DFT results

Crystal, Symmetry, System, Theory, Theoretical minimum direct band gap [eV], expt.
ordered Hf₀.₇₅Zr₀.₂₅O₂, #115, at 12 GPa, DFT-PBEsol, 4.285, -
ordered WS₀.₅Se₁.₅, -, 2D sheet, WC, 1.687, -
ordered In₀.₅GaAl₀.₅O₃, #146, -, HSE06@PBE, 4.666, -
SnSi4C5, R3m, +1.5% uniaxial strain along [11-20], DFT-PBEsol, 2.643, -
ordered W₀.₅Mo₀.₅Se₁.₅Te₀.₅, #156, -, HSE06@PBE, 1.264, -
Sr₂HfSnO₆, #123, at 5 GPa, DFT-r2SCAN, 4.223, -
cesium chloride, #221, -, HSE06@PBE, 6.535, "band gap = 8.3 eV (CsCl type, mostly low-temperature values)"
MgLa₂TiO₆, #148, -, r²SCAN0, 5.964, -